Calculated properties

* SnSi3C4 in P3m1, no. 156, +0.75% (0001) biaxial strain: GFN1-xTB (tight binding) energy relative to the unstrained cell 2.003 meV/atom, mean in-plane stress, positive in tension 3.592 GPa
* Ni2PCl in P-4m2, no. 115, +1.6% equibiaxial strain in (110), other strain components zero: PET-OMat-S (machine-learned potential) energy relative to the unstrained cell 5.078 meV/atom, mean in-plane stress, positive in tension 3.103 GPa
* Ba2ZrSnO6 in P4/mmm, no. 123, +1.2% (001) biaxial strain: PBEsol energy relative to the unstrained cell 3.861 meV/atom, mean in-plane stress, positive in tension 3.801 GPa
* HfCo6Ge4Si2 in P-6m2, no. 187, -1% (11-20) biaxial strain: MACE-MPA-0 (machine-learned potential) energy relative to the unstrained cell 3.271 meV/atom, mean in-plane stress, positive in tension -4.146 GPa
* VNb2TaO8 in Cmm2, no. 35, -1.5% (001) biaxial strain: PET-OMat-S (machine-learned potential) energy relative to the unstrained cell 5.154 meV/atom, mean in-plane stress, positive in tension -4.490 GPa
* Hf3Zr2C2N3 in Cm, no. 8, -1.5% (100) biaxial strain: PET-OMAD-S (machine-learned potential) energy relative to the unstrained cell 8.147 meV/atom, mean in-plane stress, positive in tension -7.473 GPa
* Mo2SSe2Te in P3m1, no. 156, shear strain of +2.25% between the [11-20] and [0001] directions: PBE+D3(BJ) energy relative to the unstrained cell 0.713 meV/atom, shear stress 0.502 GPa
* ZnCdSe2 in P3m1, no. 156, +3.6% (0001) biaxial strain: Stillinger-Weber (force field) energy relative to the unstrained cell 24.76 meV/atom, mean in-plane stress, positive in tension 4.262 GPa